gas-phase dipolar dissociation e⁻ + SiH2(OH2) → SiH2⁻ + H2O⁺ + e⁻ / B2GP-PLYP-D3(BJ)//ωB97X-D3(BJ) (remark: not checked against measurements) / thermodynamic threshold (T = 0 K): 12.00 eV
a-InGaZnO (In:Ga:Zn = 1:3:6), O atom (bonded to 1 Ga and 3 Zn; 2.81 Å from the defect) at an O vacancy (charge 0; the missing O was bonded to 1 Ga and 2 Zn; nearest metals Ga at 1.5 Å, Zn at 1.6 Å, Zn at 2.6 Å, Ga at 2.9 Å and Zn at 3.7 Å) / r2SCAN (remark: such values missed their lab check; a learned potential made the glass; includes a lasting rearrangement of the glass; the sign means little, as η is near 1) / C_Q(¹⁷O): 1.99 MHz / EFG tensor asymmetry: 0.92
H-occupied O vacancy in amorphous In-Ga oxide with In:Ga = 1:1 / HSE06 (relaxed in HSE06) (remark: a learned potential made the glass; not checked against measurements; in r2SCAN it would probably ionise first at some sites) / inter-site standard deviation of the lowest single-step barrier, metal-bound H to hydroxyl, charge +1: 0.30 eV / std. dev. of the lowest single-hop energy barrier over sites, H migration among metal sites, charge state +1: 0.75 eV
amorphous Si3N4 with surface densities of 4.3 NH2 and 4.3 NH per nm², reaction N-H* + Ru(dmbd)(CO)3 → N-Ru(CO)3(dmbd·H)* (Ru(dmbd)(CO)3 = tricarbonyl(2,3-dimethylbutadiene)ruthenium), cell footprint 1.16 nm², gas pressure set to 10 Pa / transition-state theory on ωB97M-V//r2SCAN+rVV10 (remark: r2SCAN+rVV10 missed its lab check on sticking probabilities; a lower path may exist; its edge-sharing tetrahedra may be unusually reactive; one patch of a glass that a learned potential made; the product can fall back, so it assumes a further step that takes 1 s; the slab has a lower form; with estimated vibrations) / log10(net TOF / s⁻¹) at 150 °C, without competing reactions: -21.3 / log10(net TOF / s⁻¹) at 250 °C, without competing reactions: -19.8 / log10(net TOF / s⁻¹) at 350 °C, without competing reactions: -18.8 / log10(net TOF / s⁻¹) at 450 °C, without competing reactions: -18.0
a-InGaZnO (In:Ga:Zn = 10:1:1), O atom (neighbours In at 2.16 Å (which has 5 O), In at 2.18 Å (5 O), In at 2.29 Å (6 O), In at 2.32 Å (7 O)), pristine structure from quench run 2, 1 eV line broadening, absolute energy scale set by the measured peak of ZnO / r2SCAN with a full core hole (remark: not checked against measurements; a learned potential made the glass) / oxygen K-edge photoabsorption cross section at peak 1 of 2: 1.40 Mb / σ_abs at O K-edge peak 2 of 2: 0.77 Mb
gas-phase fragmentation pathway [SeBr]⁻ → [Br]⁻ + Se / ωB97M-V//ωB97X-D3(BJ) (remark: not checked against measurements) / ΔE of dissociation at 0 K: 1.42 eV
TiAl3 (titanium trialuminide) in I4/mmm, #139, boron at an interstitial site, most favorable position, B surrounded by 5 Al and 1 Ti atoms / r2SCAN / minimum B-Al distance: 2.11 Å / minimum B-Ti distance: 2.74 Å / distance from B to the nearest ideal Al lattice site: 1.46 Å
the gas-phase dissociation PMe2⁺ → PMe⁺ + CH3 / ωB97M-V//ωB97X-D3(BJ) (remark: not checked against measurements) / ΔE of dissociation at 0 K: 3.86 eV
substitutional In on the B site (In_B) in freestanding monolayer h-BN / r2SCAN+rVV10 / thermodynamically stable charge state with the Fermi level at mid-gap: -1 e
the gas-phase dissociative ionization e⁻ + AlMe(vinyl) → Al(vinyl)⁺ + CH3 + 2 e⁻ / ωB97M-V//ωB97X-D3(BJ) (remark: not checked against measurements) / thermodynamic threshold (T = 0 K): 9.55 eV
H2S adsorbate on the clean (110) surface of niobium, molecular adsorption, coverage 0.81 nm⁻² / vdW-DF2 (remark: the same calculation in r2SCAN+rVV10 missed its lab check; at best metastable, as a reacted form is lower in r2SCAN+rVV10) / E_ads (negative for stable adsorption): -0.64 eV
clean Cu2O(111) surface, ordered monolayer of the phosphonic acid C18H39O3P (R-PO(OH)2 → RPO3H* + H*, R = octadecyl, H* on a surface anion), 4.84 molecules/nm², 3 per cell / r2SCAN+rVV10 on rev-vdW-DF2 geometries (remark: not checked against measurements; a non-stoichiometric surface may be more stable; not every molecule is bonded to the surface; protons moved, so the layer isn't quite the equation's product; includes a rearrangement of the surface) / SAM formation energy per molecule vs the unfunctionalized surface and gas-phase precursor (negative if exothermic): -3.58 eV